DFT results

ordered Hf0.25Ti0.75N [Cmmm, No. 65] by r2SCAN, for its lowest face → surface energy 1.50 J/m², work function 2.51 eV
V2B3 [Cmcm, No. 63], (151) face by DFT-r2SCAN → surface energy 3.1 J/m2
MgBeSe2 [I-42d] by DD-r2SCANH with spin-orbit coupling → calculated band gap 4.2 eV
Sc5GeAs2 [Pnma, No. 62] by r2SCAN+rVV10 (remark: the magnetic order is undecided) → net magnetic moment 0.1 μB/atom
GdGa3 [P63/mmc, No. 194] by DFT-r2SCAN → mean energy of a set of vacancies 1.24 eV
Ag2AlBSe4 [I-4, No. 82] by DFT-r2SCAN → volume 22 Å³/atom
Fe5Ga2Si [P4/mmm, No. 123] by DFT-r2SCAN → formation energy 0.0 eV/atom
Ba3Ta4O12 [Im-3m, No. 229], (211) face by DFT-r2SCAN → surface energy 1.4 J/m2
Ta2NbS6 [P-31m] by vdW-DF-cx → volume 19 Å³/atom
Sr7Cu8MgO16 [C2/m, No. 12] by r2SCAN+U, harmonic → lowest optical phonon at Γ (negative if imaginary) by r2SCAN+U -106 cm⁻¹, highest phonon at Γ without the LO shift by r2SCAN+U 597 cm⁻¹, lowest phonon among the waves that double the cell (negative if imaginary) by r2SCAN+U -117 cm⁻¹, most imaginary phonon (negative, or 0 if there is none) by r2SCAN+U -117 cm⁻¹, top of the phonon spectrum by r2SCAN+U 620 cm⁻¹
CaMg4Zn2 [I4/mmm, No. 139] by DFT-r2SCAN → net magnetic moment 0.0 μB/atom
Li3FeAl2O6 [C2/m] by DFT-r2SCAN → volume 8 Å³/atom
Mg2SeS [R3m] by r2SCAN+rVV10 → volume 24 Å³/atom
C15 ScCo2 by DFT-r2SCAN → density 6.62 g/cm³, energy above competing phases -49 meV/atom, cohesive energy 4.75 eV/atom, states at Fermi level 0.98 per eV per atom
perovskite CaNbO3, double counting: following, kelvin: 600 by r2SCAN+DMFT at 600 K → magnetic ions' share of the states at the poorer edge of the gap by DMFT, taken as 0 if there is no gap or a wide band sets it 0.00 %
WPt [P4/mmm, No. 123], (101) face by RPBE (remark: on (101), next to Pt and W) → barrier to splitting adsorbed N2 in RPBE 1.79 eV, barrier to splitting gaseous N2 in RPBE 1.27 eV, energy of N2's fragments side by side in RPBE -0.97 eV, transition-state energy for splitting N2 in RPBE 1.27 eV